First-principles data

Task: estimate the r2SCAN+rVV10 result for one Xe atom in FSG dielectric (SiOF) with [F] = 7 at.% (Si36F8O68) (at one cell's lowest site, centred 3.61 Å from the nearest atom of the undisturbed glass, closest contact Xe to F 3.64 Å) (remark: not checked against measurements; the glass is a bond-switching model).
Answer: E_sol (vs. free gas, < 0 if bound) -0.37 eV and ZPE correction to the solution energy 0.00 eV

Task: estimate the PBE0-D3(BJ) on r2SCAN+rVV10 geometries result for one Kr atom in SiOCN (amorphous, 11 at% H, model formula Si40O40N18C10H14) (at one cell's lowest site, centred 2.85 Å from the nearest atom of the undisturbed glass, closest contact Kr to H 2.85 Å) (remark: not checked against measurements; the glass is a bond-switching model).
Answer: E_sol (vs. free gas, < 0 if bound) -0.27 eV

Q: What does PBEsol on rescaled r2SCAN geometries give for Cl in an interstitial position (Cl_i) in TiSi2 (titanium disilicide) in Fddd (most stable site, Cl takes a site of Si and pushes that atom out, Cl next to 5 Ti and 10 Si, host Si displaced off the lattice sites, Cl taken from HCl with release of H2) (remark: not checked against measurements)?
A: The solution energy without ZPE correction is 4.46 eV and the heat of solution with the ZPE correction calculated in r2SCAN is 4.46 eV.

Q: What does optB86b-vdW on r2SCAN geometries give for Al incorporated on the C sublattice (Al_C) in W2C (tungsten hemicarbide) in P-31m (the lowest of the inequivalent sites) (remark: not checked against measurements)?
A: The solution energy of Al relative to bulk Al and diamond is 4.48 eV.